formula  space group  system  functional  V/N [Å³/atom]
Mg3Pt2Zn  Fd-3m, cubic  spin-restricted  DFT-r2SCAN  17